Computed values

Compound  Symmetry  Method  Remark  Heat of formation [eV atom⁻¹]
LaIr4Ge6  I-42m  r2SCAN  -  -0.5
KCaBrI2  P21/m  BLYP  doubtful: it includes the strain energy of another functional's geometry  -1.8
Ge2SnTe4  C2/m  r2SCAN+SOC  doubtful: it includes the strain energy of another functional's geometry  -0.1
Ag3Ga2AlSeS5  P1  PBEsol  -  -0.6
Ta5Nb3Mn4In4  I4mm  GAM  doubtful: it includes the strain energy of another functional's geometry  0.2
MgYCu2  Fm-3m  r2SCAN  -  -0.2
HfTiN2  I41/amd  r2SCAN  -  -2.0
Ti4Ru  R-3m  PBEsol  -  -0.3
YPtNi  P-62m  TM  doubtful: it includes the strain energy of another functional's geometry  -0.7
BiNO4  Aem2  r2SCAN+D3(BJ)  -  -0.7
TiNbCo2Cu  Pmc21  LDA  -  -0.2
tantalum arsenide (TaAs)  Cmcm  vdW-DF-C09  doubtful: it includes the strain energy of another functional's geometry  -0.4
LuScNi2Ga4  Amm2  optB88-vdW  doubtful: it includes the strain energy of another functional's geometry  -0.6
potassium metathioborate (KBS2)  R-3c  PBEsol  -  -0.9
AgSbS  Pnma  r2SCAN  -  -0.1
Bi5SbS9  Cm  r2SCAN+D4  doubtful: it includes the strain energy of another functional's geometry  -0.4